Computed values

crystal & system & functional & remark & result \\
\hline
amorphous phase of In-Ga-Zn-O with 1:1:2 cation stoichiometry & O atom (of those within 4 Å) whose 1s level changes most at an O vacancy holding one H (charge +1) & HSE06 ΔSCF on r2SCAN geometries & not checked against measurements; a learned potential made the glass; some sites include a lasting rearrangement of the glass & O 1s XPS BE shift variability between sites (1 SD, n = 24) 0.52 eV \\
amorphous phase of In-Ga-Zn-O with 1:2:1 cation stoichiometry & O atom (of those within 4 Å) whose 1s level changes most at an O vacancy (charge +2) & LAK ΔSCF on r2SCAN geometries & not checked against measurements; a learned potential made the glass; some sites aren't minima in HSE06; some sites include a lasting rearrangement of the glass & O 1s XPS BE shift variability between sites (1 SD, n = 34) 0.43 eV \\